Calculated properties

Task: estimate the revPBE+D3(BJ) result for AuCuSn2 (P-3m1) (-0.75% uniaxial strain along [1-100]).
Answer: strain-induced change in total energy 0.115 meV atom⁻¹ and uniaxial stress (tension positive) -0.285 GPa

Task: estimate the EAM (force field) result for hcp magnesium metal (+1.5% uniaxial strain along [11-20]).
Answer: strain-induced change in total energy 0.896 meV atom⁻¹ and uniaxial stress (tension positive) 0.827 GPa

Task: estimate the CHGNet 0.3.0 (machine-learned potential) result for Al4As2GaP3 (Imm2) (+3% biaxial strain in the (001) plane).
Answer: strain-induced change in total energy 5.182 meV atom⁻¹ and avg. in-plane stress (+ = tension) 1.213 GPa

Q: What does DFT (PBEsol) give for In2Ga5N7 (I-4m2) (+1.6% biaxial strain in the (001) plane)?
A: The strain-induced change in total energy is 4.104 meV atom⁻¹ and the avg. in-plane stress (+ = tension) is 3.274 GPa.

Q: What does DFT (r2SCAN) give for ClHNa2 (R-3m) (-2.4% biaxial strain in the (0001) plane)?
A: The strain-induced change in total energy is 4.878 meV atom⁻¹ and the avg. in-plane stress (+ = tension) is -1.426 GPa.

Q: What does DFT (r2SCAN) give for mohite (dicopper tin trisulfide) (+1.6% biaxial strain in the (100) plane)?
A: The strain-induced change in total energy is 4.108 meV atom⁻¹ and the avg. in-plane stress (+ = tension) is 2.185 GPa.

Task: estimate the rev-vdW-DF2 result for PbV2O6 (lead(II) metavanadate) (C2/m) (+1.5% biaxial strain in the (001) plane, other dimensions held).
Answer: strain-induced change in total energy 2.573 meV atom⁻¹ and avg. in-plane stress (+ = tension) 2.221 GPa

Task: estimate the MACE-MPA-0 (machine-learned potential) result for AlIn3O6 (R3) (+1.2% biaxial strain in the (10-10) plane).
Answer: strain-induced change in total energy 2.806 meV atom⁻¹ and avg. in-plane stress (+ = tension) 3.113 GPa

Q: What does DFT (PBE) give for NbO4W (Cmmm) (+0.8% biaxial strain in the (001) plane)?
A: The strain-induced change in total energy is 2.229 meV atom⁻¹ and the avg. in-plane stress (+ = tension) is 4.046 GPa.

Task: estimate the GFN1-xTB (tight binding) result for Al4GaP5 (I-4m2) (+0.5% biaxial strain in the (001) plane).
Answer: strain-induced change in total energy 0.323 meV atom⁻¹ and avg. in-plane stress (+ = tension) 0.483 GPa

Q: What does r2SCAN+D3(BJ)-ATM give for wurtzite zinc(II) oxide (+1.6% uniaxial strain along [1-100])?
A: The strain-induced change in total energy is 1.108 meV atom⁻¹ and the uniaxial stress (tension positive) is 1.920 GPa.

Task: estimate the DFT (PBEsol) result for ZnSiN2 (zinc silicon nitride) (R3m) (+3% biaxial strain in the (10-10) plane).
Answer: strain-induced change in total energy 18.83 meV atom⁻¹ and avg. in-plane stress (+ = tension) 9.601 GPa

Task: estimate the optB88-vdW result for AlInN2 (R-3m) (+0.5% biaxial strain in the (0001) plane).
Answer: strain-induced change in total energy 0.756 meV atom⁻¹ and avg. in-plane stress (+ = tension) 2.204 GPa

Q: What does EAM (force field) give for Zr2Ti2CoPt (C2/m) (-1% biaxial strain in the (100) plane)?
A: The strain-induced change in total energy is 1.817 meV atom⁻¹ and the avg. in-plane stress (+ = tension) is -1.666 GPa.

Q: What does DFT (PBE) give for Al4As3O16P (I-4) (+1.5% uniaxial strain along [001])?
A: The strain-induced change in total energy is 0.382 meV atom⁻¹ and the uniaxial stress (tension positive) is 0.637 GPa.

Q: What does WC give for CNTiW (P-3m1) (+1.5% biaxial strain in the (0001) plane) (remark: doubtful: it includes the strain energy of another functional's geometry)?
A: The strain-induced change in total energy is 3.728 meV atom⁻¹.

Q: What does PET-OMAD-S (machine-learned potential) give for C3Nb2Ta (Immm) (+1% biaxial strain in the (001) plane)?
A: The strain-induced change in total energy is 3.467 meV atom⁻¹ and the avg. in-plane stress (+ = tension) is 4.938 GPa.

Q: What does PET-OMat-S (machine-learned potential) give for CSi7 (P-43m) (+0.8% biaxial strain in the (111) plane)?
A: The strain-induced change in total energy is 1.601 meV atom⁻¹ and the avg. in-plane stress (+ = tension) is 1.834 GPa.

Task: estimate the PET-OMat-S+D3(BJ) (machine-learned potential) result for HgTe8Zn7 (Pm) (+1.5% biaxial strain in the (010) plane).
Answer: strain-induced change in total energy 3.297 meV atom⁻¹ and avg. in-plane stress (+ = tension) 1.230 GPa

Q: What does PBE+D3 give for ClNSn (P3m1) (-1% uniaxial strain along [1-100])?
A: The strain-induced change in total energy is 0.763 meV atom⁻¹ and the uniaxial stress (tension positive) is -1.212 GPa.

Q: What does PET-OMat-S (machine-learned potential) give for CoPd (R-3m) (+2.25% uniaxial strain along [0001])?
A: The strain-induced change in total energy is 5.383 meV atom⁻¹ and the uniaxial stress (tension positive) is 5.656 GPa.

Q: What does DFT (PBEsol) give for AsNb4P3 (C2) (+0.75% biaxial strain in the (010) plane)?
A: The strain-induced change in total energy is 1.973 meV atom⁻¹ and the avg. in-plane stress (+ = tension) is 2.808 GPa.

Task: estimate the rigid-ion Morse (force field) result for cubic barium tin oxide (+2.4% biaxial strain in the (110) plane, other dimensions held).
Answer: strain-induced change in total energy 17.45 meV atom⁻¹ and avg. in-plane stress (+ = tension) 7.822 GPa

Q: What does DFT (PBE) give for HfO4Sn (Cmmm) (+1% biaxial strain in the (001) plane, other dimensions held)?
A: The strain-induced change in total energy is 2.846 meV atom⁻¹ and the avg. in-plane stress (+ = tension) is 3.889 GPa.

Task: estimate the vdW-DF-cx result for Ba2LaNbO6 (C2/m) (+3% uniaxial strain along [001], other dimensions held).
Answer: strain-induced change in total energy 9.884 meV atom⁻¹ and uniaxial stress (tension positive) 6.378 GPa

Task: estimate the PBE+D3 result for zinc-blende CdS (F-43m) (+3% shear strain between [001] and [110]).
Answer: strain-induced change in total energy 1.789 meV atom⁻¹ and σ_shear 0.746 GPa

Task: estimate the MACE-MPA-0 (machine-learned potential) result for PbSn4S5 (I4/mmm) (-1% uniaxial strain along [001]).
Answer: strain-induced change in total energy 0.889 meV atom⁻¹ and uniaxial stress (tension positive) -1.128 GPa

Task: estimate the SevenNet-0 (machine-learned potential) result for 19H-carborundum (P3m1) (+1% biaxial strain in the (10-10) plane).
Answer: strain-induced change in total energy 2.743 meV atom⁻¹ and avg. in-plane stress (+ = tension) 4.143 GPa

Q: What does SevenNet-0 (machine-learned potential) give for La2O5Ti (Pnma) (-2% biaxial strain in the (010) plane)?
A: The strain-induced change in total energy is 6.618 meV atom⁻¹ and the avg. in-plane stress (+ = tension) is -3.396 GPa.

Task: estimate the CHGNet 0.3.0 (machine-learned potential) result for Ag5CuGaSn (Pmm2) (-0.75% uniaxial strain along [100]).
Answer: strain-induced change in total energy 0.089 meV atom⁻¹ and uniaxial stress (tension positive) -0.195 GPa

Q: What does SevenNet-0 (machine-learned potential) give for HfZrGe2O8 (I-4) (-2% biaxial strain in the (001) plane)?
A: The strain-induced change in total energy is 11.47 meV atom⁻¹ and the avg. in-plane stress (+ = tension) is -8.716 GPa.

Q: What does rigid-ion Morse (force field) give for O8Si3Sn (C2) (-2% biaxial strain in the (001) plane)?
A: The strain-induced change in total energy is 1.339 meV atom⁻¹ and the avg. in-plane stress (+ = tension) is -0.783 GPa.